Computed values

r²SCAN on r²SCAN+rVV10 geometries predicts that a surface O atom (bonded to 3 Hf, and to Zr of the adsorbate; 1.4 Å below the adsorbate-free surface's top heavy atom) beside intact adsorbed ZrCl4 on hydroxylated (-111) surface of monoclinic HfO2 with 2.3 terminal and 2.3 bridging OH groups per nm² (coverage 0.76 per nm²) (remark: at best metastable, as a reacted form is lower; a bond of the surface opens) has a Bader charge on O in the ground state of -1.37 e and a net Bader charge of the core-ionized oxygen atom, core-hole charge included of -0.84 e.
r²SCAN on r²SCAN+rVV10 geometries predicts that a surface O atom (bonded to Ir, and to W of the adsorbate; 0.8 Å above the adsorbate-free surface's top heavy atom) beside intact adsorbed WF6 on 0.25 ML O(fcc)/Ir(111)-(2×2) (coverage 0.98 per nm²) (remark: partly dissociated, with a bond stretched by over 18%; a bond of the surface opens) has a Bader charge on O in the ground state of -0.93 e and a net Bader charge of the core-ionized oxygen atom, core-hole charge included of -0.63 e.
r2SCAN gives a defect pair of F replacing O and Li replacing Zn in wurtzite zinc oxide (charge 0) a Bader atomic charge at a single O site (distance to defect centre: 2.4 Å) of -1.30 e, an average partial charge from Bader analysis of 2 oxygen atoms 2.5 Å away from the defect center of -1.30 e, an average partial charge from Bader analysis of 3 zinc atoms 2.7 Å away from the defect center of 1.29 e, an average partial charge from Bader analysis of 2 zinc atoms 3.3 Å away from the defect center of 1.27 e, an average partial charge from Bader analysis of 2 zinc atoms 3.8 Å away from the defect center of 1.27 e and an average partial charge from Bader analysis of 2 oxygen atoms 3.8 Å away from the defect center of -1.27 e.
r2SCAN predicts that N in an interstitial position in corundum (alumina) (charge -1) has a Bader atomic charge at a single O site (distance to defect centre: 1.5 Å) of -1.12 e, a Bader atomic charge at a single Al site (distance to defect centre: 1.8 Å) of 2.50 e, an average partial charge from Bader analysis of 2 aluminum atoms 1.9 Å away from the defect center of 2.50 e, a Bader atomic charge at a single O site (distance to defect centre: 2.4 Å) of -1.67 e, a Bader atomic charge at a single Al site (distance to defect centre: 2.5 Å) of 2.51 e and a Bader atomic charge at a single O site (distance to defect centre: 2.5 Å) of -1.67 e.
r2SCAN predicts that Cd replacing Zr in monoclinic zirconia (charge 0, atom: O with 1 O at 1.48 Å and 2 Zr at 2.13 to 2.31 Å, 3.1 Å from the defect) has a ground-state Bader charge of O of -0.70 e and a Δq_Bader(O) relative to the pristine bulk of 0.60 e.
r2SCAN predicts that S replacing O in monoclinic gallium oxide (charge +2, on the O site with 3 Ga at 1.84 to 1.94 Å) has a Bader atomic charge at a single O site (distance to defect centre: 4.3 Å) of -1.29 e and a Bader atomic charge at a single Ga site (distance to defect centre: 4.3 Å) of 1.96 e.
r²SCAN on r²SCAN+rVV10 geometries gives an O atom (bonded to C, and to Al of the surface; one of 2 alike) of intact adsorbed CO2 on pristine AlN (10-10) facet (coverage 1.08 per nm²) a Bader charge on O in the ground state of -1.31 e, a net Bader charge of the core-ionized oxygen atom, core-hole charge included of -0.74 e, a gain in QTAIM electron population of the adsorbate due to the core hole (exaggerates the charge transfer) of 0.39 and a spread of the O 1s initial-state shifts across like atoms (highest minus lowest) of 0.12 eV.
r2SCAN gives interstitial O in cubic Y2O3 (Ia-3) (charge -2) a Bader atomic charge at a single O site (distance to defect centre: 0.0 Å) of -1.40 e, an average partial charge from Bader analysis of 4 yttrium atoms 2.2 Å away from the defect center of 2.21 e, an average partial charge from Bader analysis of 3 oxygen atoms 2.6 Å away from the defect center of -1.44 e, an average partial charge from Bader analysis of 3 oxygen atoms 2.7 Å away from the defect center of -1.45 e, an average partial charge from Bader analysis of 3 oxygen atoms 3.7 Å away from the defect center of -1.47 e and an average partial charge from Bader analysis of 2 oxygen atoms 4.1 Å away from the defect center of -1.47 e.
r2SCAN predicts that a defect pair of Si replacing Ga and interstitial O in IGZO (P2/m, monoclinic) (Ga and Zn ordered in rows, charge +1, on the O site with 1 Ga at 1.94 Å and 3 In at 2.21 to 2.23 Å) has a Bader atomic charge at a single O site (distance to defect centre: 0.9 Å) of -0.83 e, a Bader atomic charge at a single O site (distance to defect centre: 1.8 Å) of -1.45 e, a Bader atomic charge at a single O site (distance to defect centre: 1.9 Å) of -0.68 e, an average partial charge from Bader analysis of 2 oxygen atoms 2.0 Å away from the defect center of -1.47 e, a Bader atomic charge at a single O site (distance to defect centre: 2.7 Å) of -1.42 e and a Bader atomic charge at a single Zn site (distance to defect centre: 3.1 Å) of 1.34 e.
r²SCAN on r²SCAN+rVV10 geometries gives a surface O atom (bonded to Si, and to Si of the adsorbate; 0.1 Å above the adsorbate-free surface's top heavy atom) beside the adsorbed product of the step O-SiMe2(NMe2)* + H → O-SiMe2* + HNMe2 (earlier: SiMe2(NMe2)2 binds at O-H and loses NMe2 as HNMe2) on α-cristobalite SiO2(101) with 4.9 single silanols per nm² (coverage 0.61 per nm²) (remark: the product may have lower forms) a Bader charge on O in the ground state of -1.63 e and a net Bader charge of the core-ionized oxygen atom, core-hole charge included of -0.92 e.
r²SCAN on r²SCAN+rVV10 geometries predicts that a surface O atom (bonded to 5 La; 3.2 Å below the surface's top heavy atom; one of 4 alike) of hydroxylated h-La2O3(0001) with 10.0 OH nm⁻² (remark: one of several forms of this termination; the surface is metastable, as it has a lower form; a little less sure, as it converged slowly) has a net Bader charge of the core-ionized oxygen atom, core-hole charge included of -0.84 e.
r2SCAN gives Zr on Mg's site in MgO (Fm-3m) (charge +2, atom: O with 1 Zr at 2.09 Å and 5 Mg at 2.16 to 2.17 Å, 2.1 Å from the defect) a ground-state Bader charge of O of -1.56 e and a Δq_Bader(O) relative to the pristine bulk of 0.11 e.